DFT results

r2SCAN+rVV10 run on tetragonal Ba₄Bi₂O in I4mm, no. 107 finished: cell volume per atom = 37.1 A^3/atom
HSE06+D3 run on HfSnO3 in R-3 finished: cell volume per atom = 16.6 A^3/atom
hybrid DFT (HSE06) run on double perovskite Sr2AlTaO6 in Fm-3m finished: cell volume per atom = 11.8 A^3/atom
hybrid DFT (HSE06) run on orthorhombic CdZn₂S₃ in Imm2, no. 44 finished: cell volume per atom = 21.6 A^3/atom
r2SCAN+rVV10 run on tetragonal Cu₂GaAlSe₄ in I-4, no. 82 finished: cell volume per atom = 21.4 A^3/atom
HSEsol run on tetragonal In₂GeSe in I-42d, no. 122 finished: cell volume per atom = 28.7 A^3/atom
DFT-PBEsol run on cubic Ru₃Si₇ in Im-3m, no. 229 finished: cell volume per atom = 14.5 A^3/atom
r2SCAN+rVV10 run on monoclinic Pb₂P₂Se₆ in P2₁/c, no. 14 finished: cell volume per atom = 26.0 A^3/atom
DFT (r2SCAN) run on triclinic WTe₃O₁₂ in P-1, no. 2 finished: cell volume per atom = 11.8 A^3/atom
DFT (r2SCAN) run on orthorhombic Cu₂HgSiS₄ in Pmn2₁, no. 31 finished: cell volume per atom = 19.2 A^3/atom
DFT (r2SCAN) run on tetragonal Pt₂CuBe in P4/mmm, no. 123 finished: cell volume per atom = 12.4 A^3/atom
r2SCAN+U run on orthorhombic LiCaP in Pnma, no. 62 finished: cell volume per atom = 19.0 A^3/atom
r2SCAN+U run on orthorhombic Mg₂MnTiO₅ in Ima2, no. 46 finished: cell volume per atom = 11.4 A^3/atom
hybrid DFT (HSE06) run on tetragonal Ag₂CuAsS₄ in I-4, no. 82 finished: cell volume per atom = 21.3 A^3/atom
r2SCAN+U run on Cu11Mn13O32 in R3 finished: cell volume per atom = 10.3 A^3/atom
rev-vdW-DF2 run on hexagonal CaGa₂P₂ in P6₃/mmc, no. 194 finished: cell volume per atom = 21.1 A^3/atom